First-principles data

crystal; case; functional; remark; result
regular Si-Si bond near the Si₄O₅N₂/Si(001) interface; 1.0 Å into the Si from interface 1, at a site bonded to 1 O + 3 Si, Fermi level at the VBM of Si; HISS; "one site in one model; not checked against measurements"; "formation energy from the neutral site as built (charge +2) 1.09 eV; formation energy from the neutral site as built (charge 0) 0.00 eV"
regular Si-Si bond near the interface of SiO2 on Si(001) under 1.5% biaxial tension; 1.5 Å into the Si from interface 1, at a site bonded to 1 O + 3 Si, Fermi level at the VBM of Si; DFT (r2SCAN); "one site in one model; not checked against measurements"; "formation energy from the neutral site as built (charge +2) 2.28 eV; formation energy from the neutral site as built (charge 0) 0.00 eV"
ordinary Si-Si bond close to the interface of SiO₂ with Si₀.₇₅Ge₀.₂₅(001) coherently strained to Si; 1.6 Å into the Si0.75Ge0.25 from interface 1, at a site bonded to 1 O + 3 Si, Fermi level at the VBM of Si0.75Ge0.25; HISS; "one site in one model; not checked against measurements"; "formation energy from the neutral site as built (charge +2) 1.22 eV; formation energy from the neutral site as built (charge +1) 1.02 eV; formation energy from the neutral site as built (charge 0) 0.00 eV"
regular Si atom (as a self-trapping site) near the interface of monoclinic HfO2(001) on amorphous SiO2; 0.6 Å into the amorphous SiO2 from interface 1, at a site bonded to 4 O, Fermi level at the VBM of monoclinic HfO2; hybrid DFT (HSE06); "one site in one model; includes a wider rearrangement of the stack; not checked against measurements"; formation energy from the neutral site as built (charge -2) 10.43 eV